{"formula": "NaGeNbO5", "sg": "C2/c", "xc": "hybrid DFT (HSE06)", "calculated lowest direct bandgap [eV]": 4.47, "calculated band gap in the presence of spin-orbit coupling [eV]": 4.47}